SrHfBi4Sb2 (space group P-4m2, tetragonal) / PBEsol / density: 9.893 g/cm³ / average nearest-neighbour interatomic distance: 3.246 Å / lattice parameter a: 5.210 Å / lattice parameter c: 8.321 Å / mean bond length at the Bi site for 8-fold coordination: 3.337 Å / mean bond length at the Sb site for 8-fold coordination: 3.342 Å
ZrSnSe4 (space group P2/m, monoclinic), 2D sheet, 1 ML / PET-OMat-S (machine-learned potential) (remark: doubtful: it includes the strain energy of another functional's geometry) / formation energy per atom: -0.80 eV per atom
IrNi2Cu (space group Pmmm) / PBEsol / formation energy per atom: 0.05 eV per atom
half-Heusler MgPtSb (space group F-43m), neutral Sb-on-Pt antisite, 24-atom cell / vdW-DF / electronic density of states near the Fermi level (within about 0.4 eV): 0.293 states/eV per atom
chalcopyrite MgSiAs2 (space group I-42d) / LDA / V/N: 22.9 A^3/atom
KLaC2O6 (space group Pmn21, orthorhombic), (100) facet, thickness t = 10.2 Å / PBE+D3(BJ) / E_vac − E_VBM: 5.76 eV
Al5PAs4 (space group R3m, rhombohedral) / MS2 / electron effective mass: 0.33 m_0
beta-Si3N4, neutral native N interstitial (N_i), 28-atom host supercell / PBEsol / largest displacement of a host atom: 0.530 Å